Simulation summary

| crystal | system | method | remark | XPS chemical shift of Ni 2p3/2 from the substrate component [eV] | initial-state part of BE(Ni 2p3/2) − BE(substrate Ni 2p3/2) [eV] | relaxation contribution to the Ni 2p3/2 chemical shift with respect to the substrate peak [eV] |
|---|---|---|---|---|---|---|
| pristine (010) facet of Pnma NiSi (smallest lattice constant b) | surface Ni atom (bonded to 4 Si, and to S of the adsorbate; 0.2 Å above the adsorbate-free surface's top heavy atom) beside reacted SF6 (split into F3S (on Ni) and 3 × F (on Si)), adsorbed at a surface density of 0.89 × 10¹⁴ per cm² | r²SCAN ΔSCF on r²SCAN+rVV10 geometries | its lab check passed, but had no case like this; the thin slab distorts; the surface is metastable, as it has a lower form; other products may be lower | 0.41 | 0.38 | 0.03 |